Computed values

cyclo[CCH2CH2CHCHCH2CH2CH] on Ir(211) at a preadsorbed O coverage of 3.7 nm⁻², 1.09 nm² surface supercell / RPBE//rev-vdW-DF2 (remark: the same calculation in rev-vdW-DF2 missed its lab check on clean surfaces) / formation energy (against CH4(g) and H2(g)): 9.41 eV / change in adsorption energy from the clean surface (positive if weaker): 1.26 eV
interstitial O2 in amorphous Ga-Zn-O (Ga:Zn = 1:1), adjacent to a void, where the 0 charge state is a spin-triplet O2 molecule with one O coordinated to Zn at 2.33 Å and the other to no cation, EF at the conduction band edge, with respect to gaseous O2 / HSE06 hybrid DFT (remark: a learned potential made the glass; not checked against measurements, and a related check on crystals missed; without dispersion; one site in one model; includes a lasting rearrangement of the glass) / formation energy (charge -2): -1.43 eV
SiH2I adsorbed on the Ni/Si-terminated (111) surface of NiSi precovered with 0.6 iPr-dad per nm², 1.54 nm² cell, iPr-dad: 1,4-diisopropyl-1,4-diazabutadiene / r²SCAN+rVV10//rev-vdW-DF2 (remark: the same calculation in rev-vdW-DF2 missed its lab check on clean surfaces) / formation energy (against SiH4(g), HI(g) and H2(g)): -2.03 eV
SiHCl2 adsorbate on delta-Ni2Si(100) indexed with b < a < c, Ni termination, precovered with Cl at 5.7 nm⁻², 1.05 nm² surface supercell / rev-vdW-DF2 (remark: this method missed its lab check on clean surfaces; the layer rearranges into a higher form than its reference, and a lower one may exist) / formation energy (against HCl(g), SiH4(g) and H2(g)): -2.79 eV / change in adsorption energy from the clean surface (positive if weaker): 0.59 eV
silicon vacancy close to the Si(001)/HfSiO4 interface, 8.6 Å deep on the Si side of interface 1, upper Si(001)/HfSiO4, 4-fold Si-bonded site, Fermi level at the valence-band maximum of Si, relative to Si / HSE06 hybrid DFT (remark: one site in one model; not checked against measurements) / formation energy (charge +1): 3.98 eV / formation energy (charge 0): 4.10 eV / formation energy (charge -2): 5.76 eV
adsorbed Al(CH2CHCH2)(CH3) on Al-terminated Ni2Al3(10-11) / optB88-vdW//rev-vdW-DF2 (remark: the same calculation in rev-vdW-DF2 missed its lab check) / formation energy (against Al(s), CH4(g) and H2(g)): 2.02 eV
oxygen vacancy near the Al2O3/In0.5Ga0.5As(110) interface, 4.2 Å into the amorphous Al2O3 from interface 2, the lower (110) face of In0.5Ga0.5As against Al2O3, at a site bonded to 3 Al, Fermi level at the VBM of In0.5Ga0.5As, against O2 molecules / HISS (remark: one site in one model; includes a wider rearrangement of the stack; a lower structure may be missing; not checked against measurements) / formation energy (charge +2): 5.35 eV
SiH2SiH2 adsorbed on Si-terminated Mo3Si(110) precovered with 17.7 F per nm², 1.35 nm² cell / r²SCAN+rVV10//rev-vdW-DF2 (remark: the same calculation in rev-vdW-DF2 missed its lab check on clean surfaces; the surface itself rearranges; only a state on top of the layer, and a chemisorbed one may have been missed) / formation energy (against SiH4(g) and H2(g)): 2.01 eV
one Cl atom replacing one O atom in amorphous In-Ga oxide (In:Ga atomic ratio 1:5), O site, originally CN = 3 with r(O–Ga) = 1.85, 1.90, 1.91 Å, EC − EF = 0, w.r.t. ½Cl2 and ½O2 / r2SCAN meta-GGA (remark: a learned potential made the glass; not checked against measurements; one site in one model; includes a lasting rearrangement of the glass) / formation energy (charge +1): 3.25 eV / formation energy (charge -1): 4.52 eV
CHNH at Al-terminated ZrAl3(110) (D0₂₃ phase) / RPBE//rev-vdW-DF2 (remark: the same calculation in rev-vdW-DF2 missed its lab check) / formation energy (against CH4(g), NH3(g) and H2(g)): 1.70 eV
CH3CHI adsorbed on Ru(0001) with an I precoverage of 4.9 nm⁻², 1.02 nm² surface supercell / r²SCAN+rVV10//rev-vdW-DF2 (remark: the same calculation in rev-vdW-DF2 missed its lab check on clean surfaces) / formation energy (against CH4(g), HI(g) and H2(g)): 1.29 eV / change in adsorption energy from the clean surface (positive if weaker): -0.64 eV
O interstitial near the Al2SiO5/GaN(0001) interface, 5.4 Å into the GaN from interface 2, the N face, (000-1), of GaN against Al2SiO5, bonded to 4 Ga at charge +2, bonded to 3 Ga at charge -2, Fermi level at the VBM of GaN, against O2 molecules / r2SCAN meta-GGA (remark: one site in one model; includes a wider rearrangement of the stack; the defect moves or rebonds away from this site; not checked against measurements) / formation energy (charge +2): -0.36 eV / formation energy (charge +1): 0.61 eV
CH3O adsorbed on Rh(111) with an F precoverage of 9.9 nm⁻², 1.01 nm² surface supercell / RPBE//rev-vdW-DF2 (remark: the same calculation in rev-vdW-DF2 missed its lab check on clean surfaces) / formation energy (against CH4(g), H2O(g) and H2(g)): 1.68 eV / change in adsorption energy from the clean surface (positive if weaker): 0.01 eV
COOH adsorbed on Mo(321) with an F precoverage of 10.8 nm⁻², 1.11 nm² surface supercell / rev-vdW-DF2 (remark: this method missed its lab check on clean surfaces; the layer rearranges into a higher form than its reference, and a lower one may exist) / formation energy (against H2O(g), CH4(g) and H2(g)): 1.55 eV / change in adsorption energy from the clean surface (positive if weaker): 1.17 eV
an O vacancy near the interface of amorphous Al2O3 on monolayer MoS2, 2.1 Å into the amorphous Al2O3 from interface 1, at a site bonded to 3 Al, Fermi level at the VBM of monolayer MoS2, against O2 molecules / r²SCAN+rVV10 (remark: one site in one model; a nearby site is lower; a lower state of another sort isn't counted; includes a wider rearrangement of the stack; not converged with the cell's size; an unsure charge correction; a lower structure may be missing; not checked against measurements) / formation energy (charge +2): 3.43 eV
atomic Al adsorbed on Al/Ir-terminated IrAl(110) precovered with 3.9 Al per nm², 1.02 nm² surface supercell / r²SCAN+rVV10//rev-vdW-DF2 (remark: the same calculation in rev-vdW-DF2 missed its lab check on clean surfaces) / formation energy (against Al(s)): -0.29 eV / change in adsorption energy from the clean surface (positive if weaker): 0.62 eV
O vacancy near the interface of SiO2 on Si0.75Ge0.25(110) at the in-plane lattice constant of Si, in a-SiO2, 2.6 Å from interface 2, site bonded to 2 Si, EF at the Si0.75Ge0.25 VBM, referenced to molecular O2 / HSE06 hybrid DFT (remark: one site in one model; its rebonding leaves an atom further out short of a bond; not checked against measurements) / formation energy (charge +2): 6.34 eV
interstitial O near the a-Al2O3/a-InGaZn4O7 interface, 0.1 Å into the amorphous Al2O3 from interface 1, bonded to 2 O in charge +2 and to 2 Al + 3 Zn in charge -2, EF at the VBM of amorphous InGaZn4O7, vs. O2 molecules / r2SCAN meta-GGA (remark: one site in one model; the defect moves or rebonds away from this site; not converged with the cell's size; not checked against measurements) / formation energy (charge -1): 1.30 eV
interstitial N2 in amorphous Ga-Zn-O (Ga:Zn = 1:2), void-adjacent site where it sits as molecular N2 in charge state 0, one N bonded to Zn at 2.42 Å and the other to no metal, EF at the CBM, relative to N2 gas / HSE06 hybrid DFT (remark: a learned potential made the glass; not checked against measurements; without dispersion; one site in one model) / formation energy (charge 0): 0.99 eV
O_i in the interfacial region of SiO2 on Si(110), 0.3 Å into the amorphous SiO2 from interface 1, bonded to 2 Si at charge 0, Fermi level at the VBM of Si, against O2 molecules / HISS (remark: one site in one model; the defect moves or rebonds away from this site; not checked against measurements) / formation energy (charge 0): -3.67 eV
Ti(CH3)Cp2 adsorbed on N/Ti-terminated TiN(100) / rev-vdW-DF2 (remark: this method missed its lab check) / formation energy (against Ti(s), CH4(g) and H2(g)): 9.51 eV
interstitially incorporated C close to where the SiO2 film meets the 4H-SiC(11-20) substrate, 2.5 Å into the amorphous SiO2 from interface 2, bonded to 2 O + 1 Si at charge +2, bonded to 2 O + 1 Si at charge -2, Fermi level at the VBM of 4H-SiC, against graphite / HISS (remark: one site in one model; includes a wider rearrangement of the stack; the defect moves or rebonds away from this site; not checked against measurements) / formation energy (charge +1): 1.94 eV
CH3C(CH2)NC(CH2)NC(CH2)CH3 on η2-CuAl(001) with mixed Al/Cu termination (cell axes ordered b < c < a) / RPBE//rev-vdW-DF2 (remark: the same calculation in rev-vdW-DF2 missed its lab check) / formation energy (against CH4(g), NH3(g) and H2(g)): 10.03 eV
single H atom bound to the Si-terminated tetragonal WSi2(112) slab already carrying 18.5 W adatoms per nm², 1.24 nm² surface supercell / optB88-vdW//rev-vdW-DF2 (remark: the same calculation in rev-vdW-DF2 missed its lab check on clean surfaces; the layer is metastable) / formation energy (against H2(g)): -1.00 eV / change in adsorption energy from the clean surface (positive if weaker): -0.42 eV
interstitial C near the interface of SiO2 on Si3N4, 1.3 Å into the amorphous SiO2 from interface 2, bonded to 1 N + 1 O + 1 Si at charge +2, bonded to 1 O + 2 Si at charge -2, Fermi level at the VBM of amorphous Si3N4, against graphite / HISS (remark: one site in one model; its depth differs with its charge; not checked against measurements) / formation energy (charge +2): 2.11 eV / formation energy (charge +1): 2.92 eV
CH3C(O)CC(CH3)O(ads) on CoSi2(110) with Co/Si termination / optB88-vdW//rev-vdW-DF2 (remark: the same calculation in rev-vdW-DF2 missed its lab check; the surface itself rearranges) / formation energy (against CH4(g), H2O(g) and H2(g)): 3.80 eV
intact O2 molecule in the interstitial space of amorphous In–Ga–Zn oxide (In/Ga/Zn = 2/1/3), at a site beside a void where it rests at charge 0 as a triplet O2 molecule, O–Zn bonds of 2.28 Å and 2.19 Å, Fermi level at the conduction band minimum, against O2 gas / HSE06 hybrid DFT (remark: a learned potential made the glass; not checked against measurements, and a related check on crystals missed; without dispersion; one site in one model) / formation energy (charge -1): 0.43 eV / formation energy (charge -2): -0.06 eV
titanium silicide TiSi in Pnma, neutral vacant Si site (Va(Si)) / PBEsol on r²SCAN geometries (remark: not checked against measurements) / formation energy (against bulk Si): 3.01 eV
V_O defect in the interface region of a-SiO2 on a-InGaZnO4, interface model 2, z = 5.7 Å into a-SiO2 (z = 0 at interface 2), bonding neighbors: 2 Si, EF = 0 at the a-InGaZnO4 VBM, O2 molecules as chemical potential reference / HSE06 hybrid DFT (remark: one site in one model; a lower state of another sort isn't counted; not checked against measurements) / formation energy (charge +2): 0.60 eV
atomic Ni adsorbed on Si-terminated NiSi2(111) precovered with 10.4 Si per nm², 1.15 nm² cell / RPBE//rev-vdW-DF2 (remark: the same calculation in rev-vdW-DF2 missed its lab check on clean surfaces) / formation energy (against Ni(s)): -0.26 eV / change in adsorption energy from the clean surface (positive if weaker): 0.14 eV
TiSi2 in Cmcm, neutral Ti vacancy, rich limits set by the pure elements or spontaneous vacancies, ignoring other compounds / PBEsol on r²SCAN geometries (remark: not checked against measurements) / formation energy (Ti-rich): 2.94 eV / formation energy (Si-rich): 0.93 eV
an O vacancy near the interface of monoclinic ZrO2(001) on amorphous SiO2, 0.6 Å into the amorphous SiO2 from interface 2, at a site bonded to 1 Si + 1 Zr, Fermi level at the VBM of monoclinic ZrO2, against O2 molecules / HSE06 hybrid DFT (remark: one site in one model; not converged with the cell's size; not checked against measurements) / formation energy (charge +2): -1.93 eV